DFT results

1. In₄Al₂AsPSb₄ (space group C2), under 3 GPa pressure: TASK calculated min. direct gap 1.085 eV
2. AlIn2GaS2Se4 (space group P1): TASK calculated energy gap 2.48 eV
3. Sn₂TiSe₄S₂ (space group C2/m): DFT-LDA electronic density of states near the Fermi level (within about 0.2 eV) 0.231 states/eV per atom
4. Ca2C (space group Fm-3m): DFT (PBEsol) lowest zone-center optical phonon frequency (negative if imaginary) 224.6 cm-1
5. TiSiO4 (space group Cmmm), at 5 GPa: LDA+U calculated min. direct gap 1.398 eV
6. In₄GaAsSb₄ (space group Imm2), +2.4% (001) biaxial strain: DFT-LDA energy relative to the unstrained structure 7.020 meV per atom, mean in-plane normal stress in the tension-positive convention 1.496 GPa
7. Li2GeMoN4 (space group I-4): DFT (PBEsol) (remark: doubtful) hole effective mass m_h* harmonically averaged over directions 1.283 m₀
8. Ta-Ni compound TaNi (space group P4/mmm): DFT (PBEsol) electronic density of states near the Fermi level (within about 0.2 eV) 0.937 states/eV per atom, mean Fermi velocity ⟨v_F⟩ 4.530 10⁵ m/s, Hill shear modulus 58.39 GPa, polycrystalline Young's modulus (Hill) 161.2 GPa, c11 331.3 GPa, c12 159.7 GPa
9. TiPd₅P (titanium palladium phosphide) (space group P4/mmm): DFT (PBEsol) calculated energy gap 0.00 eV
10. Cu-Pt-Al compound Cu₄PtAl₅ (space group P4/mmm): DFT (PBEsol) atomic volume 13.2 Å3/atom
11. Hf-Ni-Ag compound Hf₂NiAg (space group Fm-3m): DFT (PBEsol) ΔH_f -0.11 eV per atom
12. zinc-blende Si₀.₅Ge₀.₅, +1.5% shear deformation between [001] and [110]: DFT (PBEsol) energy relative to the unstrained structure 1.040 meV per atom, shearing stress 1.047 GPa
13. Lu-Y-In-Ga compound LuYInGa (space group P4mm): MACE-MPA-0 (machine-learned potential) (remark: doubtful: it relaxed to a cell whose proportions differ from the given one's by over 8%) c44 32.56 GPa, Poisson's ratio from the Hill-averaged bulk and shear moduli 0.353, polycrystalline longitudinal sound velocity 3.373 km/s, v_t (polycrystal) 1.608 km/s, elastic Debye temperature θ_D 185.9 K
14. Pd5AuAg2 (space group P2/m): DFT (PBEsol) electronic density of states near the Fermi level (within about 0.2 eV) 1.101 states/eV per atom, Hill shear modulus 53.66 GPa, polycrystalline Young's modulus (Hill) 146.2 GPa, Poisson's ratio from the Hill-averaged bulk and shear moduli 0.363, polycrystalline longitudinal sound velocity 4.409 km/s, v_t (polycrystal) 2.047 km/s
15. SrCaIn₄O₈ (strontium calcium indium oxide) (space group F-43m): DFT (r2SCAN) theoretical density 5.758 g/cm3, mean nearest-neighbor separation 2.212 angstrom, a 9.378 angstrom, mean distance between the indium site and the 6 closest atoms 2.204 angstrom
16. Ti2NiPtGe2 (space group P-4m2): DFT-LDA (remark: doubtful: it includes the strain energy of another functional's geometry) TiPtGe–TiNiGe mixing energy (F-43m endmembers as reference) 21.57 meV per atom
17. Ba₃MgO (barium magnesium oxide) (space group Pm-3m), +2% (001) biaxial strain: DFT-LDA lowest zone-center optical phonon frequency (negative if imaginary) 33.26 cm-1
18. B20 manganese monogermanide, under 5 GPa pressure: DFT (PBEsol) (remark: without LO-TO splitting) highest-frequency Γ mode without LO–TO splitting 343 cm-1
19. AlPO₄ (aluminium phosphate) (space group P2₁), ε_biax = +2.4% in the (001) plane, all other strains zero: SOGGA calculated energy gap 5.46 eV; vs measured: unstrained AlPO4 (phase not stated): optical gap = 8.1 eV
20. Sc-Zr-Ru-Co compound ScZrRuCo (space group P4mm), +2.4% (100) biaxial strain: DFT (PBEsol) atomic volume 16.3 Å3/atom
21. ZnSiAs₂ (zinc silicon arsenide) (space group R3m), +1% (11-20) biaxial strain: DFT (r2SCAN) (remark: without LO-TO splitting) highest-frequency Γ mode without LO–TO splitting 434 cm-1
22. Ba5SrTe2Se4 (space group C2/m): BEEF-vdW ΔH_f -2.04 eV per atom
23. Li₂AuH₅ (lithium gold hydride) (space group I4mm): hybrid DFT (HSE06) calculated energy gap 0.90 eV
24. PbAs₂Te₄ (space group R-3m): LDA (VWN) electron band mass 0.09 m₀
25. In3GaAlAs5 (space group Cm): DFT-LDA atomic volume 25.3 Å3/atom
26. Mg-Zr-Bi compound MgZrBi (space group P4/nmm): DFT (r2SCAN) calculated energy gap 0.00 eV
27. TiAuCuZn (space group F-43m): hybrid DFT (HSE06) K_0 142 GPa
28. SrOBr (space group C2/m): HSE06+D3 lowest zone-center optical phonon frequency (negative if imaginary) 58.39 cm-1
29. Cs₃NaMoWO₈ (space group P3m1), -1% (0001) biaxial strain: DFT (r2SCAN) a 6.286 angstrom, unit cell dimension c 8.267 angstrom, theoretical density 4.869 g/cm3, mean nearest-neighbor separation 2.092 angstrom, smallest first-neighbour distance of molybdenum 1.755 angstrom, longest Mo–neighbour distance in the first coordination sphere 1.778 angstrom
30. Ti-Pb compound Ti₅Pb (space group Cmmm): DFT (r2SCAN) (remark: without LO-TO splitting) highest-frequency Γ mode without LO–TO splitting 282 cm-1
31. In₂Ga₂P₃Sb (space group Cmm2): AK13 electron band mass 0.12 m₀
32. Ba₂SrO₃ (barium strontium oxide) (space group Immm), uniaxial [010] strain of -3%: SevenNet-0 (machine-learned potential) atomic volume 20.3 Å3/atom